Calculations on VNiRhPt [I4̄m2] with r²SCAN+SOC yield an orbital magnetic moment of vanadium with spins along [1 1̄ 0] of 0.007 μ_B, an orbital magnetic moment of nickel with spins along [1 1̄ 0] of 0.031 μ_B and an orbital magnetic moment of nickel with spins along [110] of 0.033 μ_B. Calculations on La₃AuIn₃ [C2/m] with r²SCAN yield a principal component of the electric field gradient at the gold site of 17.9 ×10²¹ V/m², an asymmetry parameter η of the Au EFG tensor of 0.19, a magnitude of the Au quadrupole coupling constant of 237 MHz and a highest Au NQR frequency of 119 MHz.